crystal, case, theory, remark, result
Ru(CF3C(O)CC(CF3)O)(hfac)(CO)2 adsorbed on Ru(0001), hfac: hexafluoroacetylacetonate, r2SCAN+rVV10//rev-vdW-DF2, the same calculation in rev-vdW-DF2 missed its lab check, "formation energy (reference states: Ru(s), CH4(g), H2O(g), HF(g), H2(g)) 20.32 eV"
CH3C(CH2)(CH3)N adsorbed on Mo(321), -, optB88-vdW//rev-vdW-DF2, the same calculation in rev-vdW-DF2 missed its lab check, "energy of formation from CH4(g), NH3(g) and H2(g) 0.87 eV"
"chlorine interstitial (Cl_i) in low-density amorphous InGaZnO4, density 5.24 g/cc", "site where it sits as a chloride ion in charge state -1, Cl bonded to two Zn atoms at 2.31 and 2.36 Å, E_F at the CBM, relative to ½Cl2", HSE06 (relaxed in HSE06), a learned potential made the glass; not checked against measurements; one site in one model, formation energy in charge state -1 -1.64 eV
SiICH2CHCH2 on the Ni/Si-terminated (111) surface of NiSi, -, r2SCAN+rVV10//rev-vdW-DF2, the same calculation in rev-vdW-DF2 missed its lab check; the surface itself rearranges, "E_form using CH4, SiH4, HI and H2 gases as references -0.07 eV"
F on O's site in amorphous In-Ga-Zn oxide (In:Ga:Zn = 2:1:3), "at an O site originally bonded to Ga at 1.89 Å, In at 2.09 Å, In at 2.19 Å, Fermi level at the conduction band minimum, against ½F2 and ½O2", DD-PBE0, a learned potential made the glass; not checked against measurements; one site in one model; may include the glass's own relaxation, formation energy in charge state -1 0.64 eV
RhCl adsorbed on Rh(211) precovered with 5.6 CO per nm², 1.07 nm² cell, r2SCAN+rVV10//rev-vdW-DF2, the same calculation in rev-vdW-DF2 missed its lab check on clean surfaces; the slab's lower magnetic state isn't used, "formation energy w.r.t. Rh(s) + HCl(g) + H2(g) -0.92 eV; E_ads − E_ads(clean surface), positive if weaker 0.46 eV"
CNH on tetragonal MoSi2(112) with Si termination, -, optB88-vdW//rev-vdW-DF2, the same calculation in rev-vdW-DF2 missed its lab check, "energy of formation from CH4(g), NH3(g) and H2(g) 1.88 eV"
interstitial O atom near the interface of a Si4O5N2 layer on Si(001), "8.1 Å into the Si from interface 1, bonded to 2 Si at charge 0, Fermi level at the VBM of Si, against O2 molecules", r2SCAN, one site in one model; not checked against measurements, defect formation energy in charge state 0 -2.83 eV